{"compound": "In4GaP5", "space_group": "I-4m2", "system": "(100) surface, 4.1 Å film", "method": "r²SCAN+D3(BJ)", "E_surf [J m⁻²]": 0.7}
{"compound": "TaAu5", "space_group": "P-62m", "system": "(10-10) surface, 12.8 Å film", "method": "EAM (force field)", "E_surf [J m⁻²]": 1.0}
{"compound": "K2ZrF6", "space_group": "C2/c", "system": "(010) surface, 11.4 Å film", "method": "PBEsol", "E_surf [J m⁻²]": 0.3}
{"compound": "BaSrCdPBi (100) surface", "space_group": "Cmc2_1", "system": "film thickness 9.2 Å", "method": "HSE06", "E_surf [J m⁻²]": 0.6}
{"compound": "BaMg3 (110) surface", "space_group": "Fm-3m", "system": "film thickness 5.5 Å", "method": "r2SCAN", "E_surf [J m⁻²]": 0.4}
{"compound": "YCuSi3 (110) surface", "space_group": "P2/m", "system": "film thickness 8.4 Å", "method": "OFR2", "remark": "doubtful: it includes the strain energy of another functional's geometry", "E_surf [J m⁻²]": 1.0}
{"compound": "Ca3Mg4Sc (110) surface", "space_group": "P4/mmm", "system": "film thickness 5.3 Å", "method": "HSE06", "remark": "doubtful: it includes the strain energy of another functional's geometry", "E_surf [J m⁻²]": 0.6}
{"compound": "HfAuIn (11-20) surface", "space_group": "P-6m2", "system": "film thickness 9.3 Å", "method": "MACE-MPA-0 (machine-learned potential)", "E_surf [J m⁻²]": 1.0}
{"compound": "Mn4CuAl5 (110) surface", "space_group": "P4/mmm", "system": "film thickness 3.9 Å", "method": "MACE-MPA-0 (machine-learned potential)", "E_surf [J m⁻²]": 1.7}
{"compound": "Mn4Co3Ni (110) surface", "space_group": "P4/mmm", "system": "film thickness 8.0 Å", "method": "HSE06", "remark": "doubtful: it includes the strain energy of another functional's geometry", "E_surf [J m⁻²]": 1.3}
{"compound": "MgY2", "space_group": "Cmcm", "system": "(001) surface, 13.5 Å film", "method": "PET-OMAD-S (machine-learned potential)", "E_surf [J m⁻²]": 0.9}
{"compound": "Ti2RhSi2", "space_group": "P4/mbm", "system": "(100) surface, 9.1 Å film", "method": "r²SCAN+SOC", "E_surf [J m⁻²]": 2.3}
{"compound": "ordered FrBr0.4I0.6 (110) surface", "space_group": "C2/m", "system": "film thickness 5.1 Å", "method": "PET-MAD-S 1.6+D3(BJ) (machine-learned potential)", "E_surf [J m⁻²]": 0.2}
{"compound": "NbRh (001) surface", "space_group": "P2/m", "system": "film thickness 4.5 Å", "method": "PBEsol", "E_surf [J m⁻²]": 2.3}
{"compound": "SrMgAg", "space_group": "P4/nmm", "system": "(100) surface, 6.8 Å film", "method": "r²SCAN+SOC", "remark": "doubtful: it includes the strain energy of another functional's geometry", "E_surf [J m⁻²]": 0.7}
{"compound": "NbPdZn2", "space_group": "P4/mmm", "system": "(110) surface, 6.1 Å film", "method": "rMS-RPBEl", "remark": "doubtful: it includes the strain energy of another functional's geometry", "E_surf [J m⁻²]": 1.7}